[PBEsol] ordered Ta2Ge0.5Si0.5 [P4/mcc] (remark: without LO-TO splitting): highest phonon wavenumber at q = 0 (without LO–TO splitting) = 431 1/cm
[PET-OMat-S (machine-learned potential)] YHfNi2Al4 [Amm2] (remark: without LO-TO splitting): highest phonon wavenumber at q = 0 (without LO–TO splitting) = 389 1/cm
[PET-OMat-S (machine-learned potential)] TaRhNiZn intermetallic [I-4m2] (remark: without LO-TO splitting): highest phonon wavenumber at q = 0 (without LO–TO splitting) = 212 1/cm
[rVV10] ordered GeSb2S0.5Te3.5 [Pm] (remark: without LO-TO splitting): highest phonon wavenumber at q = 0 (without LO–TO splitting) = 207 1/cm
[MACE-MPA-0 (machine-learned potential)] ScHfZnIn [P4mm] (remark: without LO-TO splitting): highest phonon wavenumber at q = 0 (without LO–TO splitting) = 189 1/cm
[PBEsol] TiVZn4 intermetallic [P4/mmm] (remark: without LO-TO splitting): highest phonon wavenumber at q = 0 (without LO–TO splitting) = 270 1/cm
[PET-OMat-S (machine-learned potential)] NiCu2Zn3 [P4/mmm] (remark: without LO-TO splitting): highest phonon wavenumber at q = 0 (without LO–TO splitting) = 234 1/cm
[PET-OMat-S (machine-learned potential)] Au2CuZn4 intermetallic [R-3m] (remark: without LO-TO splitting): highest phonon wavenumber at q = 0 (without LO–TO splitting) = 172 1/cm
[PBEsol] CsTlZn2Sb2 [P-3m1] (remark: without LO-TO splitting): highest phonon wavenumber at q = 0 (without LO–TO splitting) = 203 1/cm
[PET-OMat-S (machine-learned potential)] Ni2CuAl4 [R3m] (remark: without LO-TO splitting): highest phonon wavenumber at q = 0 (without LO–TO splitting) = 371 1/cm
[PBEsol] scandium cobalt sulfide Sc7Co2S2 [Imm2] (remark: without LO-TO splitting): highest phonon wavenumber at q = 0 (without LO–TO splitting) = 290 1/cm
[PBEsol] YCuOSe [P4/nmm] (remark: without LO-TO splitting): highest phonon wavenumber at q = 0 (without LO–TO splitting) = 525 1/cm
[PET-OMAD-S (machine-learned potential)] tantalum ruthenium nitride Ta2RuN3 [P-62m] (remark: without LO-TO splitting): highest phonon wavenumber at q = 0 (without LO–TO splitting) = 738 1/cm
[PET-OMat-S (machine-learned potential)] CoPdSb2 [P-3m1] (remark: without LO-TO splitting): highest phonon wavenumber at q = 0 (without LO–TO splitting) = 228 1/cm
[PBEsol] Pd6CuAl2 intermetallic [Fmmm] (remark: without LO-TO splitting): highest phonon wavenumber at q = 0 (without LO–TO splitting) = 319 1/cm
[PET-OMat-S (machine-learned potential)] Sc3Pt2In intermetallic [P4/mmm] (remark: without LO-TO splitting): highest phonon wavenumber at q = 0 (without LO–TO splitting) = 260 1/cm